With r²SCAN, we obtain for ZnO:As (P63mc, [As] = 2.6×10²¹ cm⁻³, 6.25% of Zn sites) (periodic array of neutral dopants, at the undoped r2SCAN lattice, site symmetry m) (remark: the same calculation in HSE06 missed its lab check) an optical effective mass change with SOC relative to the value without SOC (undoped host, rigid bands, equal electron count) of 0.0 %. Calculations on crystalline GaSb (F-43m) containing 6.25 Ge_Ga impurities per hundred Ga sites (1.1×10²¹ cm⁻³) (ordered neutral dopants, lattice constants fixed at pristine r2SCAN+rVV10 values) with r²SCAN (remark: the same calculation in HSE06 missed its lab check) yield an optical effective mass change with SOC relative to the value without SOC (undoped host, rigid bands, equal electron count) of 2 %.